{"formula": "the aqueous cleavage of the Ge-H bond of Ge(OH)3-H by F⁻", "case": "3 further explicit waters, etchant at 1 mol/L, associative path", "xc": "PBE0-D3(BJ)/SMD//B3LYP-D4", "remark": "this method missed its lab check", "Gibbs energy of the reactant complex relative to the separated reactants (25 °C) [kJ/mol]": 15.1, "Gibbs energy of the first transition state relative to the separated reactants (Ge-F forms, 25 °C) [kJ/mol]": 34.5, "Gibbs energy of the first intermediate relative to the separated reactants (adduct, 25 °C) [kJ/mol]": 30.7, "Gibbs energy of the second transition state relative to the separated reactants (Ge-H breaks, 25 °C) [kJ/mol]": 136.0, "Gibbs energy of the second intermediate relative to the separated reactants (with the bond broken and a new group on the center, 25 °C) [kJ/mol]": 125.0, "Gibbs energy of the third transition state relative to the separated reactants (2 H transfers, 25 °C) [kJ/mol]": 135.2}
{"formula": "aqueous cleavage of the Ga-O bond of Ga(OH)2(H2O)-OIn(OH)2(H2O) (a cluster model of an oxide of In, Ga, Zn or Sn, such as IGZO or ITO) by H2O2 (keeping its O-O bond)", "case": "3 added explicit waters, c(etchant) = 1 mol/L, via initial addition of the new group to the metal", "xc": "r2SCAN-D4/SMD//B3LYP-D4", "remark": "this method missed its lab check; includes the metal's uptake of water; the metal may hold too few waters; forms with a further bridge, which can be much lower, were left out", "Gibbs energy of the reactant complex relative to the separated reactants (25 °C) [kJ/mol]": -44.2, "Gibbs energy of the first transition state relative to the separated reactants (Ga-O forms and H transfer, 25 °C) [kJ/mol]": -30.3, "Gibbs energy of the intermediate relative to the separated reactants (with the bond whole and a new group other than water on the metal, 25 °C) [kJ/mol]": -39.7, "Gibbs energy of the second transition state relative to the separated reactants (Ga-O breaks, 25 °C) [kJ/mol]": -10.6, "Gibbs energy of the product complex relative to the separated reactants (25 °C) [kJ/mol]": -32.7}
{"formula": "aqueous-phase oxidation of SiH(GeH3)2-GeH3 (a cluster representing SiGe) at the Si-Ge bond by the HO2⁻ ion", "case": "stepwise oxidation mechanism, 3 additional explicit waters, etchant concentration 1 mol/L", "xc": "ωB97M-V/C-PCM//B3LYP-D4", "remark": "this method missed its lab check", "Gibbs energy of the reactant complex relative to the separated reactants (25 °C) [kJ/mol]": 34.4, "Gibbs energy of the first transition state relative to the separated reactants (Si-O forms, 25 °C) [kJ/mol]": 25.5, "Gibbs energy of the intermediate relative to the separated reactants (adduct, 25 °C) [kJ/mol]": 4.6, "Gibbs energy of the second transition state relative to the separated reactants (Ge-O forms, Si-Ge breaks and O-O breaks, 25 °C) [kJ/mol]": 52.6, "Gibbs energy of the product complex relative to the separated reactants (25 °C) [kJ/mol]": -409.1}
{"formula": "aqueous cleavage of the Ti-O bond of Ti(OH)3-OSi(OH)3 (a cluster model of a silicate of Ti) by acid hydrolysis with H3O⁺", "case": "reactants plus 3 explicit H2O, etchant conc. 1 M, hydrolysis route", "xc": "ωB97M-V/SMD//B3LYP-D4", "remark": "this method missed its lab check; includes the metal's uptake of water; the metal may hold too few waters; forms with a further bridge, which can be much lower, were left out", "Gibbs energy of the reactant complex relative to the separated reactants (25 °C) [kJ/mol]": 0.1, "Gibbs energy of the transition state relative to the separated reactants (Ti-O breaks, 25 °C) [kJ/mol]": 32.3, "Gibbs energy of the product complex relative to the separated reactants (25 °C) [kJ/mol]": 25.9}
{"formula": "the aqueous cleavage of the Si-C bond of Si(OH)3-CH2SiH3 (a cluster model of SiC or SiCO) by acid hydrolysis with H3O⁺", "case": "6 further explicit waters, etchant at 1 mol/L, direct path with no adduct", "xc": "ωB97M-V/SMD//B3LYP-D4", "remark": "this method missed its lab check; probably too high, as the hydronium must stay beside the bond", "Gibbs energy of the reactant complex relative to the separated reactants (25 °C) [kJ/mol]": 18.9, "Gibbs energy of the first transition state relative to the separated reactants (H transfer, 25 °C) [kJ/mol]": 157.3, "Gibbs energy of the intermediate relative to the separated reactants (with the bond whole, 25 °C) [kJ/mol]": 142.8, "Gibbs energy of the second transition state relative to the separated reactants (Si-O forms and Si-C breaks, 25 °C) [kJ/mol]": 144.4, "Gibbs energy of the product complex relative to the separated reactants (25 °C) [kJ/mol]": -49.1}
{"formula": "H3O⁺-assisted aqueous reaction of HF with the low-k SiOCH model cluster Si(CH3)3-OSiH3 that breaks the Si–O bond", "case": "extra explicit H2O: 3, etchant: 1 mol/L, preassociated, pathway: direct, no adduct", "xc": "PBE0-D3(BJ)/SMD//B3LYP-D4", "remark": "this method missed its lab check", "Gibbs energy of the reactant complex relative to the separated reactants (25 °C) [kJ/mol]": 20.8, "Gibbs energy of the transition state relative to the separated reactants (Si-F forms, Si-O breaks and 3 H transfers, 25 °C) [kJ/mol]": 86.4, "Gibbs energy of the product complex relative to the separated reactants (25 °C) [kJ/mol]": 11.0}
{"formula": "silicon nitride Si-N scission by HF2⁻ with NH4⁺ (aqueous, cluster model Si(NH2)3-N(SiH3)2)", "case": "3 additional explicit water molecules, 1 M preassociated etchant, associative pathway", "xc": "LC-ωPBE-D3(BJ)/SMD//B3LYP-D4", "remark": "this method missed its lab check", "Gibbs energy of the reactant complex relative to the separated reactants (25 °C) [kJ/mol]": 9.7, "Gibbs energy of the first transition state relative to the separated reactants (Si-F forms, 25 °C) [kJ/mol]": 28.4, "Gibbs energy of the first intermediate relative to the separated reactants (adduct, 25 °C) [kJ/mol]": -28.5, "Gibbs energy of the second transition state relative to the separated reactants (2 H transfers, 25 °C) [kJ/mol]": 2.1, "Gibbs energy of the second intermediate relative to the separated reactants (adduct, 25 °C) [kJ/mol]": -22.2, "Gibbs energy of the third transition state relative to the separated reactants (Si-F forms, 25 °C) [kJ/mol]": -6.4}
{"formula": "aqueous cleavage of the Si-N bond of Si(NH2)2-NH in the ring Si(NH2)2NH(SiH2NH)2 (a cluster model of silicon nitride) by HF with H3O⁺", "case": "3 additional explicit water molecules, 1 M preassociated etchant, associative pathway", "xc": "LC-ωPBE-D3(BJ)/SMD//B3LYP-D4", "remark": "this method missed its lab check", "Gibbs energy of the reactant complex relative to the separated reactants (25 °C) [kJ/mol]": -34.7, "Gibbs energy of the first transition state relative to the separated reactants (Si-F forms, 25 °C) [kJ/mol]": -19.8, "Gibbs energy of the first intermediate relative to the separated reactants (adduct, 25 °C) [kJ/mol]": -88.0, "Gibbs energy of the second transition state relative to the separated reactants (Si-O forms, 25 °C) [kJ/mol]": -67.2, "Gibbs energy of the second intermediate relative to the separated reactants (adduct, 25 °C) [kJ/mol]": -89.5, "Gibbs energy of the third transition state relative to the separated reactants (2 H transfers, 25 °C) [kJ/mol]": -68.3}